At the LAK + Landauer transport level, interstitial C impurity at an asymmetric Σ27 grain boundary in fcc Cu, (1 -4 1)/(-11 -4 5), misorientation 35.4° (site no. 10 of 65 in order of increasing energy from a machine-learning potential, 1.23 solutes per nm²) (remark: the same calculation in r2SCAN missed its lab check on pure metals' clean boundaries) shows a specific resistance added to the clean boundary's of 0.15 fΩ m², a specific resistance of 0.321 fΩ m², a mean electron reflection probability of 26.6 % and a Landauer conductance per area of 0.8286 ×10¹⁵ S/m².
According to PBEsol + Landauer transport, C at the Σ = 9 (114)[1-10] symmetric tilt grain boundary in bcc W (interstitial, 2.35 solute atoms/nm²) (remark: the same calculation in r2SCAN missed its lab check on pure metals' clean boundaries; the functionals differ widely on the added resistance; may not be converged) has a specific resistance added to the clean boundary's of 0.090 fΩ m², a specific resistance of 1.32 fΩ m², a mean electron reflection probability of 55.7 % and a Landauer conductance per area of 0.4220 ×10¹⁵ S/m².
At the r2SCAN + Landauer transport level, the H impurity in a Σ3 [1-10](112) symmetric tilt boundary of FCC Rh (interstitial, 5.65 solute atoms/nm²) (remark: this method missed its lab check on pure metals' clean boundaries; may not be converged) shows a specific resistance added to the clean boundary's of -0.010 fΩ m², a specific resistance of 0.358 fΩ m², a mean electron reflection probability of 45.3 % and a Landauer conductance per area of 1.265 ×10¹⁵ S/m².
At the LAK + Landauer transport level, O occupying an interstitial site at the CsCl-type NiAl Σ5 (310)/[001] symmetric tilt grain boundary (solute coverage of 3.86 nm⁻²) (remark: the same calculation in r2SCAN missed its lab check on pure metals' clean boundaries; the solute changed the boundary's structure) shows a specific resistance added to the clean boundary's of 0.419 fΩ m², a specific resistance of 1.01 fΩ m², a mean electron reflection probability of 50.2 % and a Landauer conductance per area of 0.4958 ×10¹⁵ S/m².
At the LAK + Landauer transport level, B-for-Si substitution at the (101) twin boundary of C54-TiSi2 (1.24 solute atoms per nm², axes named a < b < c) (remark: the same calculation in r2SCAN missed its lab check on pure metals' clean boundaries; may not be converged) shows a specific resistance added to the clean boundary's of -0.005 fΩ m², a specific resistance of 0.960 fΩ m², a mean electron reflection probability of 38.3 % and a Landauer conductance per area of 0.3991 ×10¹⁵ S/m².
According to PBEsol with spin–orbit coupling + Landauer transport, Cu at the Σ11 (113)[1-10] STGB in fcc Ir (sitting substitutionally on Ir positions, solute excess counted as 2.72 solute atoms per nm²) (remark: the same calculation in r2SCAN missed its lab check on pure metals' clean boundaries; may not be converged) has a specific resistance added to the clean boundary's of 0.128 fΩ m², a specific resistance of 0.457 fΩ m², a mean electron reflection probability of 46.9 % and a Landauer conductance per area of 1.028 ×10¹⁵ S/m².
At the LAK + Landauer transport level, Si at the (10-11)[1-210] symmetric tilt grain boundary in hcp Ru (substituting for Ru, 1.52 solute atoms per nm²) (remark: the same calculation in r2SCAN missed its lab check on pure metals' clean boundaries; may not be converged) shows a specific resistance added to the clean boundary's of 0.172 fΩ m², a specific resistance of 0.460 fΩ m², a mean electron reflection probability of 42.8 % and a Landauer conductance per area of 0.9311 ×10¹⁵ S/m².
According to r2SCAN + Landauer transport, RuAl (CsCl structure) Σ3 (112)[1-10] STGB containing Sn substituted for Ru (solute coverage of 4.59 nm⁻²) (remark: this method missed its lab check on pure metals' clean boundaries; the solute changed the boundary's structure; may not be converged) has a specific resistance added to the clean boundary's of 1.18 fΩ m², a specific resistance of 1.83 fΩ m², a mean electron reflection probability of 71.4 % and a Landauer conductance per area of 0.3902 ×10¹⁵ S/m².
At the PBEsol + Landauer transport level, substitutional Cl (Si site) at the (111) twin boundary of NiSi in the MnP structure (solute coverage of 0.88 nm⁻²) (remark: the same calculation in r2SCAN missed its lab check on pure metals' clean boundaries; may not be converged) shows a specific resistance added to the clean boundary's of 0.16 fΩ m², a specific resistance of 1.63 fΩ m², a mean electron reflection probability of 50.4 % and a Landauer conductance per area of 0.3082 ×10¹⁵ S/m².
According to PBEsol + Landauer transport, Cl at the Σ17 (530)[001] symmetric tilt grain boundary in bcc Mo (substituting for Mo, 3.46 solute atoms per nm²) (remark: the same calculation in r2SCAN missed its lab check on pure metals' clean boundaries; the solute changed the boundary's structure; may not be converged) has a specific resistance added to the clean boundary's of 0.393 fΩ m², a specific resistance of 1.20 fΩ m², a mean electron reflection probability of 59.9 % and a Landauer conductance per area of 0.4970 ×10¹⁵ S/m².
At the r2SCAN + Landauer transport level, Cl_Co substitution at the Σ11 (113)[1-10] STGB in CaF2-type CoSi2 (solute coverage of 2.13 nm⁻²) (remark: this method missed its lab check on pure metals' clean boundaries; the solute changed the boundary's structure) shows a specific resistance added to the clean boundary's of 1.07 fΩ m², a specific resistance of 3.03 fΩ m², a mean electron reflection probability of 70.9 % and a Landauer conductance per area of 0.2338 ×10¹⁵ S/m².
According to LAK + Landauer transport, Ru substituting for Cu at the (101)[010] symmetric tilt grain boundary in θ-CuAl2 (solute coverage of 1.08 nm⁻²) (remark: the same calculation in r2SCAN missed its lab check on pure metals' clean boundaries; a lower structure of the clean boundary exists; may not be converged) has a specific resistance added to the clean boundary's of 0.103 fΩ m², a specific resistance of 0.780 fΩ m², a mean electron reflection probability of 42.7 % and a Landauer conductance per area of 0.5480 ×10¹⁵ S/m².